Calculated properties

## Ru(EtCp)2 adsorbed on bare Ir(111), undissociated, 0.98 molecules/nm²
rev-vdW-DF2 results
remark: partly dissociated, with a bond stretched by over 18%; at best metastable, as a reacted form is lower in r2SCAN+rVV10
shortest bond from adsorbate C to surface Ir: 2.09 Å